formula & symmetry & functional & remark & result \\
\hline
BaGaSi5 & Pnma & DFT-r2SCAN & - & square root of the Fermi-surface average of v_F² 8.71 10⁵ m/s; plasma frequency ω$_{p}$ along a 0.90 eV; unscreened plasma frequency along b 5.80 eV; c-axis plasma frequency 1.30 eV \\
PbSn3Te4 & Pm-3m & DFT-HSE06 & without spin-orbit coupling & calculated energy gap 0.21 eV \\
PrNi5P2 & Immm & DFT-r2SCAN & - & mass per unit volume 7.73 g/cm3; energy relative to competing phases 13 meV/atom; total DOS at the Fermi energy 0.74 per eV per atom \\
MgRhIn & I4mm & DFT-r2SCAN & - & magnetization M 0.11 μB/atom \\